Calculated properties

LaAuSn in F-43m, at 600 K by r2SCAN meta-GGA -> frequency below which heat is carried in 100 nm grains (50%) 39 cm-1, frequency below which heat is carried in 100 nm grains (90%) 129 cm-1
YCuZnP2 in P3m1, at 600 K by r2SCAN meta-GGA -> frequency below which heat is carried in 100 nm grains (50%) 68 cm-1, frequency below which heat is carried in 100 nm grains (90%) 151 cm-1